crystal & theory & remark & log10 of the upper-bound first-order rate constant (s⁻¹) in the high-pressure limit at 200 °C & log10 of the upper-bound first-order rate constant (s⁻¹) in the high-pressure limit at 300 °C & log10 of the upper-bound first-order rate constant (s⁻¹) in the high-pressure limit at 400 °C \\
\hline
the gas-phase reaction GeH3(SiMe3) → GeH3 + SiMe3 & a collision-limit estimate on PBE0-D3(BJ) & not checked against measurements & -15.4 & -9.6 & -5.4 \\